the reaction Rh(EtCp)(chd)* → Rh(EtCp)* + chd* on Rh(111) precovered with 7.6 O per nm², 1.57 nm² cell, chd: 1,3-cyclohexadiene by rev-vdW-DF2 (remark: this method missed its lab check on clean surfaces' barriers; the layer has a lower arrangement that the search missed; counts from the reactant's rearranged layer; the top may be too high, as its layer is in a higher form than the reactant's; the search may have missed a lower arrangement of the layer; DFT didn't follow the whole path; it binds differently on the clean surface) => transition-state destabilisation relative to the clean surface, both energies referenced to the gas (positive = less stable) -0.97 eV